Crystal	Space group	System	Theory	Remark	Result
Ti2Mo	P4/mmm	-	DFT (PBEsol)	-	ρλ figure of merit for c-axis transport 13.76 10⁻¹⁶ Ω m²
Ag4La	I4/mmm, tetragonal	-	DFT (r2SCAN)	-	ρλ figure of merit for c-axis transport 19.97 10⁻¹⁶ Ω m²
Mo3NbTa2	R-3m, rhombohedral	with the lattice vectors of Hf2NbMo3	DFT (r2SCAN)	-	ρλ figure of merit for c-axis transport 13.51 10⁻¹⁶ Ω m²
Rh2Sb	P63/mmc, hexagonal	-	DFT (PBEsol)	-	ρλ figure of merit for c-axis transport 12.23 10⁻¹⁶ Ω m²
Cu3Sn	I4/mmm, tetragonal	-	DFT (PBEsol)	doubtful: two programs disagree under PBEsol	ρλ figure of merit for c-axis transport 9.593 10⁻¹⁶ Ω m²
BaZn	R-3m, rhombohedral	-	DFT (PBEsol)	-	ρλ figure of merit for c-axis transport 68.89 10⁻¹⁶ Ω m²; energy relative to the CsCl-type phase -34.55 meV atom⁻¹
BaRh2B2	I4/mmm	-	DFT (r2SCAN)	-	ρλ figure of merit for c-axis transport 46.01 10⁻¹⁶ Ω m²
CuMgZr	P4/nmm, tetragonal	with the lattice vectors of MgZrAg	DFT (PBEsol)	-	ρλ figure of merit for c-axis transport 18.00 10⁻¹⁶ Ω m²
Zr3AuZn2	P4/mmm	-	DFT (PBEsol)	-	ρλ figure of merit for c-axis transport 19.65 10⁻¹⁶ Ω m²
Ag5Cu	P-3m1, trigonal	-	DFT (PBEsol)	-	ρλ figure of merit for c-axis transport 8.673 10⁻¹⁶ Ω m²
GaSb3Ti2	P-4m2, tetragonal	-	DFT (r2SCAN)	-	ρλ figure of merit for c-axis transport 86.62 10⁻¹⁶ Ω m²
CuMg2Sn	P4/mmm, tetragonal	with the lattice vectors of Mg2AuSn	DFT (PBEsol)	-	ρλ figure of merit for c-axis transport 9.555 10⁻¹⁶ Ω m²
Cd5La	P6/mmm, hexagonal	with the lattice vectors of LaAg5	DFT (r2SCAN)	-	ρλ figure of merit for c-axis transport 15.22 10⁻¹⁶ Ω m²
B4NbTi	P6/mmm, hexagonal	with the lattice vectors of ZrTiB4	DFT (r2SCAN)	-	ρλ figure of merit for c-axis transport 9.659 10⁻¹⁶ Ω m²
AlB2-type YB2	P6/mmm	-	r2SCAN+SOC	-	ρλ figure of merit for c-axis transport 14.96 10⁻¹⁶ Ω m²
GeScZr	P4/nmm, tetragonal	-	DFT (r2SCAN)	-	ρλ figure of merit for c-axis transport 43.23 10⁻¹⁶ Ω m²
Au2In2SbSn	P-4m2, tetragonal	-	DFT (PBEsol)	-	ρλ figure of merit for c-axis transport 13.07 10⁻¹⁶ Ω m²
Mg3RuZr2	P4/mmm, tetragonal	-	DFT (PBEsol)	-	ρλ figure of merit for c-axis transport 33.33 10⁻¹⁶ Ω m²
PdV2	P4/nmm, tetragonal	-	DFT (r2SCAN)	-	ρλ figure of merit for c-axis transport 24.40 10⁻¹⁶ Ω m²
Cu2LaP2Sr	P-3m1, trigonal	-	DFT (r2SCAN)	-	ρλ figure of merit for c-axis transport 372.2 10⁻¹⁶ Ω m²
SrAuZn2Ge	I4mm	on the lattice of CaAuZn2Ge	DFT (PBEsol)	-	ρλ figure of merit for c-axis transport 12.07 10⁻¹⁶ Ω m²
Rh2ScZr	P4/mmm, tetragonal	-	DFT (PBEsol)	-	ρλ figure of merit for c-axis transport 8.134 10⁻¹⁶ Ω m²
BaCuSn3	I4mm, tetragonal	-	DFT (r2SCAN)	-	ρλ figure of merit for c-axis transport 81.14 10⁻¹⁶ Ω m²
In3Pd2	P-3m1, trigonal	-	DFT (PBEsol)	-	ρλ figure of merit for c-axis transport 18.97 10⁻¹⁶ Ω m²
NiGeSb	R-3m	on the lattice of NiSnSb	DFT (r2SCAN)	-	ρλ figure of merit for c-axis transport 10.13 10⁻¹⁶ Ω m²
RhW4	I4/mmm, tetragonal	-	DFT (r2SCAN)	-	ρλ figure of merit for c-axis transport 10.32 10⁻¹⁶ Ω m²
TaZn5	P-62m	on the lattice of TaAu5	DFT (PBEsol)	-	ρλ figure of merit for c-axis transport 7.497 10⁻¹⁶ Ω m²
LaYAl2In2	P-3m1	on the lattice of LaYZn2In2	DFT (r2SCAN)	-	ρλ figure of merit for c-axis transport 13.53 10⁻¹⁶ Ω m²
CCaSnY2	P4/mmm, tetragonal	-	DFT (r2SCAN)	-	ρλ figure of merit for c-axis transport 91.50 10⁻¹⁶ Ω m²
platinum monoboride	P-3m1, trigonal	-	DFT (r2SCAN)	-	ρλ figure of merit for c-axis transport 96.42 10⁻¹⁶ Ω m²
GeMgNi	P4/nmm, tetragonal	with the lattice vectors of NiAlGe	DFT (PBEsol)	-	ρλ figure of merit for c-axis transport 12.57 10⁻¹⁶ Ω m²
ZrNiSb	P63mc	on the lattice of TiNiSb	DFT (r2SCAN)	-	ρλ figure of merit for c-axis transport 10.52 10⁻¹⁶ Ω m²